## FeAs4 (C2/m), (110) surface, 10.5 Å film
PBEsol results
work function: 4.8 eV

## (11-20) AgAu2Ca4Pd surface (R-3m), 12.6 Å film
optPBE-vdW results
work function: 3.1 eV

## CoMn3, (0001)-cut slab, about 8 Å thick, with Ir for the outermost Co
v2-sregTM results
work function: 5.3 eV

## Ta4Nb4Mo, (110) film, about 14 Å thick (on the ordered crystal's own axes), with V for the outermost Nb
PBEsol results
work function: 4.6 eV

## (11-20) AgAu2InSb surface (P3m1), 4.3 Å film
r²SCAN+SOC results
remark: doubtful
work function: 4.4 eV

## (100) CTa2Zr surface (Cmmm), 9.6 Å film
PBEsol results
work function: 4.4 eV

## (10-10) IrMg3Pt2Y3 surface (P-62m), 12.6 Å film
r²SCAN+D3(BJ) results
work function: 3.1 eV

## (11-20) CuGaY4Zn2 surface (R-3m), 9.9 Å film
LDA results
work function: 3.7 eV

## CoTi2Ge2 (P4/mbm), (100) surface, 12.1 Å film
vdW-DF-cx results
work function: 4.1 eV

## (010) AgGaSr2 surface (Amm2), 6.8 Å film
PBEsol results
work function: 3.0 eV

## Ga2Nb3Ti, (010)-cut slab, about 13 Å thick (on the ordered crystal's own axes), with In for the outermost Ga
LDA results
work function: 4.7 eV

## CmAs, (001)-cut slab, about 12 Å thick, with Sn for the outermost Cm
PBEsol+SOC results
work function: 5.0 eV

## Al2Ir2La, (100)-cut slab, about 8 Å thick (on the ordered crystal's own axes)
r2SCAN results
work function: 4.0 eV

## (100) CoFe5Mn2 surface (I4mm), 9.8 Å film
PBEsol results
work function: 4.9 eV

## Y4SeS2 (R-3m), (10-11) surface, 6.6 Å film
HSE06 results
work function: 3.4 eV

## (100) Ag2Co3Cu2 surface (I4mm), 6.6 Å film
HSE06 results
work function: 4.1 eV

## (100) Al4CoNi2 surface (C2/m), 8.8 Å film
vdW-DF3-opt2 results
remark: doubtful: the k-mesh, or the interpolation on it, may be too coarse
work function: 4.4 eV

## (100) Cu8Pd surface (I4/mmm), 11.5 Å film
HSE06 results
remark: doubtful
work function: 4.3 eV

## CuHfTi, (110)-cut slab, about 11 Å thick
optPBE-vdW results
work function: 4.2 eV

## (11-20) CoIrO6Sr surface (P312), 7.6 Å film
LDA results
remark: doubtful
work function: 5.7 eV

## AlB2P2As, (100) film, about 9 Å thick (on the ordered crystal's own axes)
LDA results
work function: 5.1 eV

## Au3Ag2CuIn2 (Cm), (010) surface, 7.5 Å film
r2SCAN results
work function: 4.3 eV

## Ti2Cr2CN3 (R-3m), (11-20) surface, 5.9 Å film
TASK results
remark: doubtful
work function: 3.5 eV

## V5Mo4 (I4/mmm), (110) surface, 19.3 Å film
r2SCAN results
work function: 4.7 eV